Simulation summary

Q: What does hybrid DFT (HSE06) give for N6 Ta3 Y1 [P2₁/m, #11]?
A: The computed band gap is 1.0 eV.

Task: estimate the r2SCAN+rVV10 result for Se14 Ta10 Te5 [R3, #146].
Answer: energy of formation -0.8 eV per atom